With BEEF-vdW, we obtain for MnMg₄Se₄Te (space group I4̄, No. 82) a magnetic moment per atom of 0.50 μB per atom.
With rev-vdW-DF2, we obtain for CoMnSb₃ (space group Cmmm, No. 65) (cell parameters taken from MnCoBi₃) a magnetic moment per atom of 0.68 μB per atom.
Calculations on K2NiCoH6 (space group P-3m1) with rev-vdW-DF2+SOC yield a magnetic moment per atom of 0.10 μB per atom.
Calculations on TiCsI₃ (space group P6₃/mmc, No. 194) with DFT-LDA yield a magnetic moment per atom of 0.28 μB per atom.
Calculations on Al₂NiS₄ (space group C2/m, No. 12) with PBEsol+SOC yield a magnetic moment per atom of 0.00 μB per atom.
Calculations on MnN (space group I4/mmm) (-2% biaxial strain in the (100) plane) with DFT (PBEsol) yield a magnetic moment per atom of 0.00 μB per atom.
Calculations on HfFe2In (space group P4/mmm) (on the lattice of TiFe2In) with WC yield a magnetic moment per atom of 0.24 μB per atom.
With r²SCAN-L, we obtain for MnMgRb₂F₆ (space group Fm3̄m, No. 225) (magnetic moments reversed on every other (111) plane) a magnetic moment per atom of 0.00 μB per atom.
Calculations on CuNi₅ (space group P6̄m2, No. 187) with MS-PBEl yield a magnetic moment per atom of 0.60 μB per atom.
With rSCAN, we obtain for PdMnSeS₃ (space group Cm, No. 8) (under uniaxial strain of +0.8% in the [010] direction) a magnetic moment per atom of 0.49 μB per atom.
Calculations on PbMn₃ (space group P6₃/mmc, No. 194) (at 2 gigapascals) with PBEsol+SOC yield a magnetic moment per atom of 2.63 μB per atom.
Calculations on Al₂FeSr (space group P2₁/m, No. 11) with optB88-vdW yield a magnetic moment per atom of 0.00 μB per atom.